First-principles data

GeMgO$_6$SiZn (R3), uniaxial strain ∥ [0001]: +1% | HSE06@PBE | calculated electronic band gap 5.15 eV